Simulation summary

When interstitial O near the interface of amorphous ZrO2 on amorphous Al2O3 (2.6 Å into the amorphous Al2O3 from interface 2, bonded to 2 Al + 1 O at charge +2, bonded to 3 Al at charge -2, Fermi level at the VBM of amorphous ZrO2, against O2 molecules) is calculated with r²SCAN (remark: one site in one model; the defect moves or rebonds away from this site; not converged with the cell's size; its depth differs with its charge; not checked against measurements), the formation energy (q = -2) is 3.34 eV. When V_As near the Al0.25Ga0.75As/GaAs(001) interface, with the Al0.25Ga0.75As pseudomorphic (5.0 Å into the Al0.25Ga0.75As from interface 1, at a site bonded to 1 Al + 3 Ga, Fermi level at the VBM of GaAs, against grey As) is calculated with HISS (remark: one site in one model; includes a wider rearrangement of the stack; not checked against measurements), the formation energy (q = 0) is 4.40 eV and the formation energy (q = -1) is 5.34 eV.